First-principles data

1. double perovskite NaCa2IO6: r2SCAN+rVV10 density 4.35 g/cm³, energy relative to competing phases -39 meV/atom, cohesive energy 4.47 eV/atom
2. monoclinic KYP2O7 (potassium yttrium diphosphate) (space group P2_1/m, No. 11): DD-RSH-CAM with spin-orbit coupling calculated bandgap 10.04 eV
3. orthorhombic beryllium silicon nitride: HSE06 with spin-orbit coupling where it matters, at 300 K m*_DOS,h (HSE06) 2.14 m_e
4. rhombohedral YHfN2 (space group R-3m, No. 166), dilute Au dopant: PBEsol ΔH_sol(Au) 2.94 eV, E_sol(Au) at the solubility limit 3.00 eV, ΔV per Au atom 1.7 Å^3